TiMnO4 [P2/c] was studied in GGA-PBEsol (remark: not the ground state), where its bulk modulus K equals 231 GPa.